First-principles data

| Crystal | Case | Method | Remark | log10 of the net turnover frequency in s⁻¹ at 150 °C, neglecting competing reactions | log10 of the net turnover frequency in s⁻¹ at 250 °C, neglecting competing reactions | log10 of the net turnover frequency in s⁻¹ at 350 °C, neglecting competing reactions | log10 of the net turnover frequency in s⁻¹ at 450 °C, neglecting competing reactions |
|---|---|---|---|---|---|---|---|
| methylated amorphous SiO2 as a model for SiOCH, with 2.8 Si–CH3 nm⁻² and 1.4 OH nm⁻² | reaction O-H* + Ge2H6 → O-GeH3* + GeH4, 1.45 nm² periodic slab, gas held at 10 Pa | transition-state theory on r2SCAN+rVV10 | this method missed its lab check on sticking probabilities; one patch of a glass that a learned potential made; the slab may have a lower form; with estimated vibrations | -19.4 | -15.6 | -13.0 | -11.1 |